Simulation summary

Task: estimate the r²SCAN+rVV10 result for the band of the rock of CH3 bonded to N (the 2nd highest in wavenumber of 3 such; one mode per cell) at the reacting site after the step SiMe3(NMe2) → SiMe3* + NMe2* on (0001)-oriented α-Al2O3 with a bare surface (lateral cell size 1.4 nm²) (remark: such values missed their lab check in r2SCAN+rVV10; the product may have lower forms).
Answer: harmonic vibrational frequency 1156 cm-1 and ν̃_harm with H replaced by ²H 932 cm-1

Q: What does ωB97X-D3(BJ) give for gaseous Ga(acac)2⁺ (singlet, cation of: bis(acetylacetonato)gallium)?
A: The center–ligand internuclear distance R(Ga–O) is 1.839 Å, the smallest O–Ga–O bond angle is 101 ° and the widest O–Ga–O angle is 114 °.

Q: What does r²SCAN+rVV10//rev-vdW-DF2 give for adsorbed HfHCl on Hf/N-terminated HfN(100) (remark: the same calculation in rev-vdW-DF2 missed its lab check)?
A: The formation energy relative to Hf(s) and HCl(g) is -2.50 eV.

Q: What does ωB97M-V/SMD//B3LYP-D4 give for the aqueous cleavage of the Si-H bond of SiH-H on an edge of a ten-atom cage cut from silicon and capped with H, as on a (100) face (a cluster model of silicon) by HF2⁻ (3 additional explicit water molecules, 1 M etchant, associative mechanism) (remark: this method missed its lab check; the change with temperature is unreliable; a structure keeps a stray imaginary mode; the vibrations don't confirm a saddle; B3LYP-D4 and ωB97M-V disagree, so the saddle may be misplaced)?
A: The ΔG‡(80 °C, largest rise from reactants or any earlier minimum) is 104.5 kJ/mol and the log10 k (Eyring, per bond, k in s⁻¹, 80 °C, 1 M etchant) is -2.6.

Task: estimate the DFT (LDA) result for a rutile (110) TiO2/SnO2 SL (3 and 1 cation planes in turn, stress-free, space group P1, the ideal rutile cell's axes a ≤ b) (remark: the same calculation in r2SCAN+rVV10 missed its lab check; the rutile cell can't hold a distortion that may lower it; the cell is polar, so this may be a frozen ferroelectric's response; undoped rutile TiO2 comes out much too soft).
Answer: ω_soft (E ∥ a) 41 cm-1, b-axis soft-mode frequency 41 cm-1, frequency of the c-polarised soft phonon 41 cm-1, relative weight of the soft mode in the phonon part of the permittivity (E ∥ a) 0.16, soft-mode share of the b-axis lattice permittivity 0.18 and fractional soft-mode contribution to ε_ion along c 0.46

Task: estimate the rev-vdW-DF2 result for N atom adsorbed on the Si-terminated (112) surface of tetragonal WSi2.
Answer: net QTAIM charge on the adsorbate -1.98 e, ΔWF on adsorption, 1.24 nm² per adsorbate 0.02 eV and maximum harmonic vibrational wavenumber of the adsorbate 736 cm-1

Task: estimate the PBE0-D3(BJ)//ωB97X-D3(BJ) result for the gas-phase ion-pair formation e⁻ + AcOnBu → CH3C(O)OCH2⁻ + nPr⁺ (rearranged) + e⁻ (parent molecule: butyl acetate) (remark: not checked against measurements).
Answer: E_th (thermochemical, 0 K) 10.41 eV

Q: What does r²SCAN+rVV10 give for CH3 on NH-terminated TiN(111), with 1 ML NH in the next-layer N sites (coverage 1.08 per nm², reacted: CH4 (with H from the surface, unbound)) (remark: not checked against measurements; an idealized termination; other products may be lower)?
A: The E_ads for reactive adsorption from the gas phase (negative if exothermic) is -1.95 eV.

Task: estimate the r²SCAN+rVV10 result for SiH2I2 on Ru(0001) with one hcp-hollow O per four surface Ru atoms in a (2×2) arrangement (associative (non-dissociative) adsorption at 0.99 nm⁻²) (remark: not checked against measurements; at best metastable, as a reacted form is lower in r2SCAN+rVV10).
Answer: E_ad (negative values indicate attraction to the surface) -1.38 eV

Task: estimate the r²SCAN ΔSCF result for nitrogen at a substitutional site in silicon (charge -1, atom: Si with 3 Si at 2.32 to 2.33 Å, 3.1 Å from the defect) (remark: such values missed their lab check; one k-point can split like atoms by about 0.3 eV; the frozen core may make Si's shifts 10 to 20% too large).
Answer: E_B(Si 2p) − E_B(Si 2p, perfect crystal) -1.36 eV, initial-state contribution to the Si 2p core-level shift relative to the perfect crystal -1.05 eV and final-state term of the Si 2p CLS (referenced to the defect-free bulk) -0.31 eV

Task: estimate the RPBE ΔSCF on r²SCAN+rVV10 geometries result for an O atom (in C5CrO5; bonded to C; one of 4 alike) of reacted Cr(CO)6 (split into C5CrO5 (on Al and Ni) and CO (on Ni)) on clean NiAl(110) (adsorption density 1.08 nm⁻²) (remark: its lab check passed, but had no case like this; other products may be lower).
Answer: O 1s core-electron binding energy (CEBE) from E_F on a scale anchored to one measured line 531.87 eV

Q: What does rev-vdW-DF2//r²SCAN+rVV10 give for the reaction Al* + 3 F* + 2 NH3(g) → AlF3(NH3)2(g) at the added Al atom (originally bonded to 5 F) on α-AlF3(01-12) with an added AlF3 monomer (lateral cell area of 1.92 nm²) (remark: not checked against measurements)?
A: The overall reaction energy, normalised to the number of atoms removed is 0.30 eV.